crystal	symmetry	case	expt.	theory	remark	result
AlGaP<sub>2</sub>Te<sub>4</sub>Se<sub>4</sub>	P1	-	-	MACE-MPA-0 (machine-learned potential)	-	formation enthalpy -0.20 eV atom⁻¹
Ni	Fm-3m	(111) surface, 8.0 Å film	Ni (Fm-3m): mean surface energy = 2.28 J/m² (solid-vapor surface)	CHGNet 0.3.0 (machine-learned potential)	-	E<sub>surf</sub> 1.72 J/m^2
samarium oxyfluoride(0001)	R-3m	slab thickness = 6.4 Å	-	r2SCAN meta-GGA	doubtful: the cells may be in different spin or electronic states, so their differences needn't come from the stated change	mean density of states in a window of roughly ±0.2 eV centred on E<sub>F</sub> 1.788 states/eV per atom
WNi<sub>2</sub>Ru<sub>2</sub>	C2/m	-	-	PET-OMat-S (machine-learned potential)	-	formation enthalpy 0.01 eV atom⁻¹
In<sub>2</sub>SiS<sub>2</sub>Se	P-1	nanosheet, layer count 2	-	r2SCAN-L	-	ionization energy 4.69 eV
LaZnAsN	P6<sub>3</sub>mc	-	-	r2SCAN+SOC	-	mean density of states in a window of roughly ±0.2 eV centred on E<sub>F</sub> 0.878 states/eV per atom
RhNiSi<sub>2</sub>	P4mm	Pt<sub>Ni</sub>, 1/8 substitution	-	SOGGA	-	mean density of states in a window of roughly ±0.4 eV centred on E<sub>F</sub> 0.378 states/eV per atom
IrSbAs(001)	P2<sub>1</sub>/c	slab thickness = 8.8 Å	-	DFT (PBEsol)	-	E<sub>surf</sub> 1.31 J/m^2
CoAu<sub>3</sub>Al<sub>6</sub>	P3m1	neutral Co<sub>Au</sub> (next to 7 Al), 40-atom host supercell, chemical potentials taken from the elemental phases	-	r2SCAN meta-GGA	doubtful	formation enthalpy -0.62 eV
MnGaB	Cmmm	(110) surface, 5.5 Å film	-	HSE06 hybrid DFT	doubtful: it includes the strain energy of another functional's geometry	E<sub>surf</sub> 1.08 J/m^2
LaYSi<sub>2</sub>O<sub>7</sub>	C2	-	-	DFT (PBEsol)	-	mean electronic dielectric constant ε<sub>∞</sub> 3.371; orientationally averaged refractive index in the long-wavelength limit 1.836
Cs2NaAlF6	Fm-3m	neutral Na-on-Al antisite, 40-atom cell	-	revTPSS	-	total magnetic moment per cell 2 μ_B; maximum site-projected spin moment 0.193 μ_B